Computed values

With HSE06, we obtain for a H_i-F_i pair in monoclinic ZrO2 (charge +1, spin 1/2, about C1 symmetry, nucleus: Zr with 7 O at 2.06 to 2.27 Å, 3.06 Å from the atom with the most spin) (remark: the isotropic part is numerically unsure by about 3 MHz; the isotropic part lacks core polarization) a smallest-magnitude principal value of the ⁹¹Zr hyperfine tensor of 3.80 MHz, a ⁹¹Zr principal hyperfine coupling constant of intermediate magnitude of 4.06 MHz and a ⁹¹Zr principal hyperfine coupling constant of largest magnitude of 4.28 MHz.
With HSE06, we obtain for an O_i-O_i pair in ZrHfO4 [Pc, No. 7] (polar orthorhombic phase, Hf and Zr in alternate (001) planes, charge -1, spin 1/2, about C1 symmetry, nucleus: Zr with 9 O at 2.04 to 2.82 Å, 2.1 Å from the atom with the most spin) (remark: this charge is never the stable one; the isotropic part is numerically unsure by about 3 MHz; the isotropic part lacks core polarization) a smallest-magnitude principal value of the ⁹¹Zr hyperfine tensor of 13.6 MHz, a ⁹¹Zr principal hyperfine coupling constant of intermediate magnitude of 16.0 MHz and a ⁹¹Zr principal hyperfine coupling constant of largest magnitude of 16.3 MHz.